- BiSr2Fr2Sb (P4mm): hybrid DFT (HSE06) calculated bandgap 1.30 eV
- V3MgK2F12 (C2/m): hybrid DFT (HSE06) calculated bandgap 0.00 eV